Calculated properties

methylated amorphous SiO2 (a model of SiOCH), with 2.8 Si-CH3 and 1.4 OH per nm², reaction OH* + HexSH → C6H13S* + H2O (HexSH = hexanethiol), 1.45 nm² cell / r²SCAN+rVV10 (remark: one patch of a glass that a learned potential made; the slab may have a lower form) / Bader charge on the reacting Si atom in the transition state 3.27 e / Bader charge on the reacting O atom in the transition state -1.33 e / Bader charge on the reacting S atom in the transition state -0.62 e / Bader charge on the reacting H atom in the transition state 0.54 e
β-Si3N4(0001) with 6.0 NH2 and 6.0 NH per nm², etch step (*N)2(*NH)SiF + H2O(g) → (*N)2SiF(OH)···*NH2 (H2O adding across the Si-N back bond (to *NH); biaxially strained by -4%), 1.38 nm² cell / r²SCAN+rVV10 (remark: charges from the smooth valence density) / Bader charge on the reacting Si in the TS 3.16 e / Bader charge on the reacting N in the TS -1.93 e / Bader charge on the reacting O in the TS -1.41 e / Bader charge on the reacting H in the TS 0.58 e